DFT results

[PBE+D3(BJ)] BiInSe3 (C2/m), nanosheet, 2-layer stack: mean distance to the nearest neighbour = 2.772 Å, height between the outermost atoms = 16.16 Å, mean spacing of the layers = 9.389 Å
[PBEsol] MgHgZn2S4 (P3m1): formation energy = -0.77 eV per atom